Task: estimate the EAM (force field) result for monoclinic Mg2Pd5Ag3Au2 (Cm).
Answer: G_VRH 29.19 GPa, modulus of elasticity (Hill average) 80.96 GPa, largest normal-mode wavenumber at the simulation cell's Brillouin-zone center 319.8 cm^-1, formation energy referenced to the C2/m phases of Mg2Pd5Au5 and Mg2Pd5Ag5 14.10 meV/atom, Poisson's ratio νH in the Hill approximation 0.387 and speed of sound (longitudinal, polycrystalline) 3.815 km/s

Q: What does r2SCAN give for monoclinic La5Ir2O12 (C2/m) (remark: doubtful: a missing or small moment may come from starting with too little spin, or none)?
A: The D(E) averaged from about 0.4 eV below to about 0.4 eV above EF is 0.320 states/eV per atom.

Q: What does LDA give for a sheet of Mo2STe3 (Pmn21) (1 layer) (remark: doubtful)?
A: The CBM depth below vacuum is 3.9 eV.

Q: What does PBEsol give for a tetragonal Co3Pt4Ni(1 0 0) slab (I4/mmm) (7.5-Å-thick slab)?
A: The work function φ is 5.3 eV.

Task: estimate the r2SCAN result for a neutral O vacancy (site 1 of 2) in LiRuO3 (C2/m) (30-atom cell).
Answer: average outward displacement of the defect's nearest neighbors 0.159 Å and largest displacement magnitude among host-lattice atoms 0.224 Å

Task: estimate the r2SCAN result for Zr_Ti (3-fold site) in Ti3C2Si MAX phase (on 1 of 24 sublattice sites).
Answer: D(E) averaged from about 0.4 eV below to about 0.4 eV above EF 0.301 states/eV per atom

Q: What does r2SCAN give for a cubic Fr2Se(1 1 0) slab (Fm-3m) (11.9-Å-thick slab)?
A: The CBM depth below vacuum is 1.5 eV.

Task: estimate the PBEsol result for a (100) film of ScNiSn (about 10 Å thick, with Ge for the outermost Sn).
Answer: average nearest-neighbor distance 2.530 Å, thickness d from the bottommost to the topmost atom 8.803 Å and nearest-neighbour separation between a substitutional atom and the host film 2.326 Å

Q: What does r2SCAN give for a neutral Hf interstitial in Hf12TiAl3 (P4/mmm) (32-atom cell)?
A: The D(E) averaged from about 0.4 eV below to about 0.4 eV above EF is 0.891 states/eV per atom.

Q: What does LDA give for tetragonal LiMgBN2 (I-4m2) (remark: doubtful: it includes the strain energy of another functional's geometry)?
A: The E_f is -1.1 eV atom⁻¹.

Q: What does HSE12s give for the (010) surface of SrPdNiGa5 (Imm2) (14.2 Å film) (remark: doubtful: it includes the strain energy of another functional's geometry)?
A: The surface formation energy is 1.1 J/m2.

Task: estimate the r2SCAN+rVV10 result for the (101) surface of Ta4PtNi (P4/mcc) (3.9 Å film).
Answer: work function φ 4.5 eV

Task: estimate the HISS result for Ge_Si (6-fold site) in rhombohedral BaAu6Si8 (R-3) (on 1 of 16 sublattice sites).
Answer: D(E) averaged from about 0.4 eV below to about 0.4 eV above EF 0.274 states/eV per atom

Task: estimate the r2SCAN+D3(BJ) result for orthorhombic ordered TiIrSi0.5Ge0.5 (Pmn2_1) (remark: doubtful: it includes the strain energy of another functional's geometry).
Answer: formation energy referenced to the Pnma phases of TiIrSi and TiIrGe 2.388 meV/atom

Q: What does vdW-DF2 give for monoclinic MgCoF5 (C2/c) (remark: not the ground state)?
A: The theoretical largest energy gap near the Fermi level is 0.240 eV and the theoretical HOMO-LUMO gap is 0.240 eV.

Q: What does LDA give for a monoclinic CoPTe(0 1 0) slab (P2_1/c) (5.8-Å-thick slab) (remark: doubtful: the gap is so narrow that the bands may be crossed or inverted)?
A: The theoretical minimum direct band gap is 0.273 eV.

Q: What does HISS give for monoclinic InSiTe3 (C2/m)?
A: The theoretical minimum direct band gap is 1.420 eV.

Q: What does r2SCAN+D3(BJ) give for S_O (site 2 of 5) in monoclinic TaTi5O12 (C2/m) (on 1 of 24 sublattice sites)?
A: The ΔE_sub is 4.7 eV.

Q: What does MACE-MPA-0 (machine-learned potential) give for Ca4Bi4O8ICl3 (Cm)?
A: The largest normal-mode wavenumber at the simulation cell's Brillouin-zone center is 549.9 cm^-1.

Task: estimate the HSE06 result for the (010) surface of Fe4ZnGa (C2/m) (8.1 Å film).
Answer: theoretical Eg 0.0 eV

Q: What does PBEsol+U give for W_Nb in rhombohedral LiSc2NbO6 (R3) (on 1 of 4 sublattice sites) (remark: doubtful: differences from other cells or methods may come from unequal k-meshes, smearings or other settings)?
A: The largest on-site spin moment is 0.510 μ_B.

Q: What does AM05 give for a triclinic cupric tungstate(1 0 0) slab (4.6-Å-thick slab) (remark: not the ground state; doubtful: it includes the strain energy of another functional's geometry)?
A: The surface formation energy is 2.8 J/m2.

Q: What does r2SCAN give for neutral V_Zn (site 1 of 4) in trigonal ordered Mg0.5Zn0.5S0.625Se0.375 (P3m1) (48-atom supercell, referenced to the pure elements)?
A: The formation energy is 4.6 eV.

Q: What does PBEsol give for a tetragonal Ag4TeO5(0 0 1) slab (I4/m) (5.9-Å-thick slab)?
A: The work function φ is 5.1 eV.